According to RPBE//rev-vdW-DF2, the elementary step cyclo[C(CHCH2)CHCHCHCHCH]* + O* -> cyclo[C(CHCH)CHCHCHCHCH]* + OH* on the Ru(0001) surface (remark: not checked against measurements) has a reaction energy relative to isolated adsorbed species, without coadsorbate interactions of 0.49 eV.